{"formula": "a-Nb₀.₅La₀.₃₅Hf₀.₁₅O₂.₀₇", "xc": "r2SCAN", "remark": "a learned potential made the glass", "ε(0)": 24.4}
{"formula": "a-Ag₀.₂Ge₀.₁₉Si₀.₁₁S₀.₅", "xc": "r2SCAN", "remark": "a learned potential made the glass", "ε(0)": 13.8}
{"formula": "amorphous Ta50Ti42Nb8 oxide", "xc": "r2SCAN+rVV10", "remark": "a learned potential made the glass", "material density [g/cm^3]": 5.963, "Young's modulus [GPa]": 95.0, "average number of nearest neighbors per cation": 5.58, "bond length (mean) [angstrom]": 1.943, "per-atom formation energy [eV/atom]": -3.10}
{"formula": "amorphous hafnium silicon yttrium oxynitride (Si/(Hf+Si+Y) = 0.2, Y/(Hf+Si+Y) = 0.09, N/(N+O) = 0.5)", "xc": "r2SCAN", "remark": "a learned potential made the glass", "ε(0)": 21.2}
{"formula": "a-Ge₀.₁₁Sb₀.₁₁Te₀.₁₂Se₀.₆₆", "xc": "r2SCAN+rVV10", "remark": "a learned potential made the glass", "material density [g/cm^3]": 4.750, "Young's modulus [GPa]": 17.1, "average coordination number": 2.40, "bond length (mean) [angstrom]": 2.503, "per-atom formation energy [eV/atom]": -0.0823}
{"formula": "a-Ga₀.₁₁Ge₀.₂₅Si₀.₀₅Se₀.₅₉", "xc": "r2SCAN with HSE06's shift", "remark": "a learned potential made the glass; this method failed a lab check: Tauc gap, between like materials", "theoretical E_Tauc [eV]": 1.52}
{"formula": "a-Ti₀.₄₇La₀.₃₃Hf₀.₂O₁.₈₄", "xc": "r2SCAN", "remark": "a learned potential made the glass", "ε(0)": 23.9}
{"formula": "amorphous hafnium lutetium aluminum oxynitride (Lu/(Hf+Lu+Al) = 0.16, Al/(Hf+Lu+Al) = 0.11, N/(N+O) = 0.5)", "xc": "r2SCAN", "remark": "a learned potential made the glass", "ε(0)": 23.6}
{"formula": "a-Ge₀.₃₅Sb₀.₀₉Te₀.₂₅Se₀.₃₁", "xc": "r2SCAN with HSE06's shift", "remark": "a learned potential made the glass; this method failed a lab check: Tauc gap, between like materials", "theoretical E_Tauc [eV]": 0.734}
{"formula": "amorphous H50B20N18C12 at 2.376 g/cm³", "xc": "r2SCAN+rVV10", "remark": "a learned potential made the glass", "Young's modulus [GPa]": 290, "average coordination number": 3.91, "bond length (mean) [angstrom]": 1.533, "per-atom formation energy [eV/atom]": -0.135, "hydrostatic pressure [GPa]": 39}
{"formula": "a-Ga₀.₁₇As₀.₅Te₀.₃₃", "xc": "r2SCAN with HSE06's shift", "remark": "a learned potential made the glass; this method failed a lab check: Tauc gap, between like materials", "theoretical E_Tauc [eV]": 0.814}
{"formula": "a-Ge₀.₁₁Te₀.₄₄Se₀.₄₅", "xc": "r2SCAN with HSE06's shift", "remark": "a learned potential made the glass", "n (λ = 1550 nm)": 3.769}
{"formula": "a-Si₀.₄₈B₀.₂₇Li₀.₂₅O₁.₄₉", "xc": "r2SCAN", "remark": "a learned potential made the glass", "ε(0)": 4.84}
{"formula": "a-Ge₀.₂₃Si₀.₁₇Se₀.₆", "xc": "r2SCAN", "remark": "a learned potential made the glass", "ε(0)": 11.9}
{"formula": "a-Hf₀.₅Nb₀.₃₇Ta₀.₁₃O₂.₂₅", "xc": "r2SCAN", "remark": "a learned potential made the glass", "ε(0)": 18.4}
{"formula": "Fe₀.₇₂B₀.₂₈ amorphous alloy", "xc": "r2SCAN", "remark": "a learned potential made the glass", "material density [g/cm^3]": 7.183, "average coordination number": 12.0, "bond length (mean) [angstrom]": 2.421, "per-atom formation energy [eV/atom]": -0.0142}